DFT results

We ran PET-MAD-S 1.6 (machine-learned potential) on Ba2Cu2HfS5 (C2/m) and found that its shear modulus (Hill average) is 30.82 GPa, its Young's modulus (Hill average) is 78.46 GPa, its Poisson's ratio (Hill average) is 0.273, its longitudinal speed of sound in a polycrystal is 4.225 km/s, its transverse speed of sound in a polycrystal is 2.361 km/s and its elastic Debye temperature is 278.2 K.